Calculated properties

| Formula | System | Functional | Remark | Result |
|---|---|---|---|---|
| an O vacancy holding two H in amorphous In-Zn oxide (In:Zn = 1:1) | 7 sampled sites that can trap electrons, Fermi level at the conduction band minimum | HSE06 | a learned potential made the glass; not checked against measurements | proportion of sites with a stable charge of +2 100 % |
| vacant O site in amorphous In–Ga–Zn oxide (In:Ga:Zn = 4:1:1) | 21 sampled sites that can trap electrons, Fermi level at the conduction band minimum | HSE06 (relaxed in HSE06) | a learned potential made the glass; not checked against measurements | proportion of sites with a stable charge of +2 95 %; proportion of sites with a stable charge of 0 5 % |
| two hydrogen atoms substituting for one oxygen atom in a low-density amorphous InGaZnO₄ model (5.53 g/cm³) | 8 sampled sites that can trap electrons, Fermi level at the conduction band minimum | HSE06 | a learned potential made the glass; not checked against measurements | proportion of sites with a stable charge of +2 100 % |
| two H at a single O vacancy site in amorphous In Zn oxide with In and Zn in the atomic ratio 1:5 | 6 sampled sites that can trap electrons, Fermi level at the conduction band minimum | DD-PBE0 | a learned potential made the glass; not checked against measurements | proportion of sites with a stable charge of +2 100 % |
| vacant O site in amorphous In–Ga–Zn oxide (In:Ga:Zn = 10:1:1) | 25 sampled sites that can trap electrons, Fermi level at the conduction band minimum | HISS | a learned potential made the glass; not checked against measurements | proportion of sites with a stable charge of +2 76 %; proportion of sites with a stable charge of 0 24 % |
| an O vacancy holding two H in amorphous In-Ga-Zn oxide (In:Ga:Zn = 4:2:3) | 6 sampled sites that can trap electrons, Fermi level at the conduction band minimum | HSE06 (relaxed in HSE06) | a learned potential made the glass; not checked against measurements | proportion of sites with a stable charge of +2 100 % |
| two H at a single O vacancy site in amorphous In Zn oxide with In and Zn in the atomic ratio 1:2 | 7 sampled sites that can trap electrons, Fermi level at the conduction band minimum | r2SCAN | a learned potential made the glass; not checked against measurements | proportion of sites with a stable charge of +2 100 % |
| vacant O site in amorphous In–Ga–Zn oxide (In:Ga:Zn = 2:1:3) | 27 sampled sites that can trap electrons, Fermi level at the conduction band minimum | r2SCAN | a learned potential made the glass; not checked against measurements | proportion of sites with a stable charge of +2 93 %; proportion of sites with a stable charge of 0 7 % |